Calculated properties

| compound | case | functional | remark | mean formation energy per adsorbate (11.6 per nm², against Br2(g)) [eV] |
|---|---|---|---|---|
| atomic bromine overlayer on the molybdenum (111) surface | surface cell area 1.2 nm² | optB88-vdW//rev-vdW-DF2 | the surface itself rearranges; at best metastable in rev-vdW-DF2 | -1.86 |